With LAK on r²SCAN geometries, we obtain for an In atom (bonded to 6 O; 3.68 Å from the defect) at an O vacancy (charge +2; the missing O was bonded to 2 In and 2 Zn; nearest metals Zn at 2.2 Å, Zn at 2.4 Å, In at 2.5 Å, In at 2.7 Å and Ga at 2.9 Å) in amorphous In-Ga-Zn oxide (In:Ga:Zn = 2:1:1) (remark: such values missed their lab check, which had only other elements; a learned potential made the glass; includes a lasting rearrangement of the glass; the sign means little, as η is near 1) a QCC C_Q for In-115 of -138 MHz.
Calculations on an In atom (bonded to 6 O; 3.26 Å from the defect) at an O vacancy (charge +2; the missing O was bonded to 2 Ga and 1 Zn; nearest metals Zn at 2.3 Å, Ga at 2.5 Å, Ga at 2.7 Å, In at 3.3 Å and Ga at 3.8 Å) in reduced-density amorphous InGaZnO4 (ρ = 5.24 g cm⁻³) with r²SCAN (remark: such values missed their lab check, which had only other elements; a learned potential made the glass; includes a lasting rearrangement of the glass) yield a QCC C_Q for In-115 of -322 MHz and an EFG tensor asymmetry of 0.49.
Calculations on an In atom (bonded to 5 O; 2.42 Å from the defect) at interstitial H (charge -1; as a hydroxyl; nearest metals In at 2.2 Å, In at 2.4 Å, In at 2.5 Å, In at 3.0 Å and In at 3.4 Å) in a-In2O3 with HSE06 on r²SCAN geometries (remark: such values missed their lab check, which had only other elements; a learned potential made the glass; it may ionize in a larger cell; metals trap two of the electrons, and in HSE06 such forms are almost never as stable as charge +1) yield a QCC C_Q for In-115 of -258 MHz.
Calculations on an In atom (with a share of the trapped electrons; neighbours O at 2.08, 2.35, 2.35 and 2.48 Å; nearest metal In at 2.87 Å; 2.06 Å from the defect) at an O vacancy holding one H (charge -1; as H on metal; the missing O was bonded to 3 In; nearest metals In at 2.1 Å, In at 2.1 Å, In at 2.2 Å, Ga at 3.3 Å and In at 3.3 Å) in amorphous mixed oxide of indium, gallium and zinc in the atomic proportions 2:1:2 with r²SCAN (remark: such values missed their lab check, which had only other elements; a learned potential made the glass; metals trap two of the electrons, and in HSE06 such forms are almost never as stable as charge +1) yield a QCC C_Q for In-115 of -395 MHz and an EFG tensor asymmetry of 0.30.
Calculations on an In atom (bonded to 5 O and 1 H; to 6 O without the defect; 2.08 Å from the defect) at an O vacancy holding one H (charge +1; as H on metal; the missing O was bonded to 4 In; nearest metals In at 2.0 Å, In at 2.3 Å, In at 2.6 Å, In at 2.7 Å and Ga at 3.4 Å) in amorphous mixed oxide of indium, gallium and zinc in the atomic proportions 10:1:1 with LAK on r²SCAN geometries (remark: such values missed their lab check, which had only other elements; a learned potential made the glass) yield a QCC C_Q for In-115 of -90 MHz.